Calculated properties

## O3-sodium ferrite, (11-20)-oriented surface, thickness t = 9.2 Å
r²SCAN results
remark: not the ground state; doubtful: it includes the strain energy of another functional's geometry
surface formation energy: 1.25 J m⁻²

## Ru3Pd (space group Pm-3m), (111)-oriented surface, thickness t = 13.1 Å
r2SCAN+rVV10 results
surface formation energy: 2.61 J m⁻²